- the reaction NH3* → NH2* + H* on Ir(211) precovered with 1.6 acac per nm², 1.82 nm² cell, acac: acetylacetonate: r²SCAN+rVV10//rev-vdW-DF2 (remark: the same calculation in rev-vdW-DF2 missed its lab check on clean surfaces' barriers; the layer has a lower arrangement that the search missed; counts from the reactant's rearranged layer; the search may have missed a lower arrangement of the layer; any barrier to entering the layer is left out) transition-state energy relative to the gas-phase reactant -0.47 eV
- 2×1-reconstructed clean Ge(001), reaction SnCl2(g) → SnCl2* (addition to dangling bonds; the Sn atom bridges the two sites) at neighbouring atoms of two dimers in one row (bare Ge and bare Ge), 2.56 nm² cell: RPBE//r²SCAN+rVV10 (remark: not checked against measurements; one of the step's bonds has already formed) E_ads before reaction (negative = bound) -1.04 eV